W2CoNi4Cu (space group P4/mmm) | DFT (PBEsol) | formation energy 0.2 eV/atom
Mg2YAsO6 (space group R3) | DFT (PBEsol) | electron effective mass 0.49 m_e